amorphous In-Ga-Zn oxide (In:Ga:Zn = 2:1:2), O atom (neighbours Ga at 1.83 Å (which has 4 O), Ga at 1.86 Å (5 O), Zn at 2.11 Å (5 O); 3.39 Å from the defect) at an O vacancy (charge 0; the missing O was bonded to 2 In and 2 Zn; nearest metals In at 2.0 Å, In at 2.2 Å, Zn at 2.6 Å, Zn at 3.1 Å and In at 3.7 Å), 1 eV broadening, energy scale calibrated to ZnO's measured peak | r2SCAN with half a core hole (remark: not checked against measurements; a learned potential made the glass; it may ionize in a larger cell) | σ_peak (O K-edge absorption, 1st of 2 peaks) 1.05 Mb | absolute height of the 2nd of 2 peaks in the oxygen K-edge absorption spectrum 1.20 Mb
F_O in amorphous In-Zn oxide (In:Zn = 2:1), at the oxygen position bound to indium at 2.11, 2.14 and 2.16 Å and to zinc at 2.39 Å before defect formation | r2SCAN meta-GGA (remark: a learned potential made the glass; not checked against measurements; one site in one model) | reaction energy for filling the oxygen vacancy with ½F₂ (charge state 0 → +1, Fermi level at the CBM, negative if favorable) -5.78 eV | reaction energy for filling the oxygen vacancy with ½F₂ (charge state +2 → +1, Fermi level at the CBM, negative if favorable) -3.56 eV
isolated neutral Zn–Zr diatomic system, lowest state identified, negative values mean the zirconium end is negative | scalar-relativistic r2SCAN | electric dipole moment at an internuclear distance of 2.2 Å 0.91 D | electric dipole moment at an internuclear distance of 2.4 Å 0.72 D | electric dipole moment at an internuclear distance of 2.6 Å 0.69 D
Sb(SiMe3)3 adsorbed on α-cristobalite SiO2(101) with 4.9 single silanols per nm², 0.61 intact molecules per nm² | rev-vdW-DF2//r2SCAN+rVV10 (remark: the same calculation in r2SCAN+rVV10 missed its lab check) | ΔE_ads (negative means binding) -0.82 eV
cubic gallium phosphide, interstitial Mg, in the lowest-lying minimum on its diffusion path | r2SCAN meta-GGA (remark: not checked against measurements) | relaxation volume in charge state +2 with the Fermi level at the valence band maximum 20.0 Å³ | relaxation volume in charge state +2 with the Fermi level at the conduction band minimum 13.9 Å³
a-InGaZnO₄, O atom (bonded to 2 Ga and 1 Zn; 3.85 Å from the defect) at an O vacancy holding one H (charge -1; as H on metal; the missing O was bonded to 1 In, 1 Ga and 1 Zn; nearest metals Zn at 2.0 Å, In at 2.1 Å, Ga at 2.2 Å, Ga at 2.6 Å and Ga at 2.9 Å) | LAK on r2SCAN geometries (remark: such values missed their lab check; a learned potential made the glass; it may ionize in a larger cell; metals trap two of the electrons, and in HSE06 such forms are almost never as stable as charge +1) | NQCC C_Q for ¹⁷O 4.90 MHz
180° domain wall on the (112̄0) plane in wurtzite MgSe, armchair inversion domain boundary | r2SCAN meta-GGA (remark: not checked against measurements) | σDW 88.2 mJ/m² | domain-wall migration barrier per unit area 96.2 mJ/m² | ΔP across the domain wall 100.4 μC cm⁻²
aqueous [In(C₃H₅O₃)(H₂O)₄]²⁺ ion, octahedral, singlet, ligand bound by 1 alcohol OH and 1 carboxyl O, protonated at coordinated alcohol O; ligand, in any protonation state: L-lactate | ωB97M-V/SMD//B3LYP-D4 with no outer waters | WBI of the In–O bond to the ligand's carboxyl group 0.42 | Wiberg bond order from In to the ligand's alcohol OH 0.30 | minimum In–water Wiberg bond order 0.31 | maximum indium–water bond order (Wiberg) 0.33